monoclinic HfO₂, N_O-Hᵢ complex, O site with 3 Hf ligands, mean bond length 2.08 Å, net spin moment 1 μB when the charge is +3 and 0 μB when it is +2, metastable geometry at charge +2 by DFT-r2SCAN (remark: one charge is never the lowest (negative U); it has rearranged away from the named sites; the pair isn't bound at some charges; the host also self-traps holes; such energies were too low in their lab check) → vertical photoionization energy for hole emission from charge state +3 2.42 eV